Simulation summary

Cu2FeSnTe4 (I-42m), temperature: 300 / Boltzmann equation in the hybrid HSE06 / average phonon linewidth-to-frequency ratio at 300 K from the Boltzmann transport equation with HSE06: 1.32 %
B1 MgTe / Boltzmann equation in the hybrid HSE06 / average phonon linewidth-to-frequency ratio at 300 K from the Boltzmann transport equation with HSE06: 9.00 %
Ti2VO4 (Fdd2), temperature: 300 / Boltzmann equation in the hybrid HSE06 / average phonon linewidth-to-frequency ratio at 300 K from the Boltzmann transport equation with HSE06: 1.40 % / wave-like tunneling fraction of κ_L at 300 K from the Boltzmann transport equation with HSE06: 5.00 %
Cu2NiSiO5 (C2/m), temperature: 300 / Boltzmann equation in the hybrid HSE06 / average phonon linewidth-to-frequency ratio at 300 K from the Boltzmann transport equation with HSE06: 2.92 % / wave-like tunneling fraction of κ_L at 300 K from the Boltzmann transport equation with HSE06: 8.79 %
trirutile Cr2WO6, temperature: 300 / Boltzmann equation in the hybrid HSE06 / average phonon linewidth-to-frequency ratio at 300 K from the Boltzmann transport equation with HSE06: 0.97 % / wave-like tunneling fraction of κ_L at 300 K from the Boltzmann transport equation with HSE06: 1.64 %
Sc2SiTe (I41/amd), temperature: 300 / Boltzmann equation in the hybrid HSE06 / average phonon linewidth-to-frequency ratio at 300 K from the Boltzmann transport equation with HSE06: 1.23 % / wave-like tunneling fraction of κ_L at 300 K from the Boltzmann transport equation with HSE06: 1.69 %
In2Ge2O7 (Fd-3m) / Boltzmann equation in the hybrid HSE06 / average phonon linewidth-to-frequency ratio at 300 K from the Boltzmann transport equation with HSE06: 8.10 %
ZrMoN2 (P63/mmc), temperature: 300 / Boltzmann equation in the hybrid HSE06 / average phonon linewidth-to-frequency ratio at 300 K from the Boltzmann transport equation with HSE06: 0.24 % / wave-like tunneling fraction of κ_L at 300 K from the Boltzmann transport equation with HSE06: 0.19 %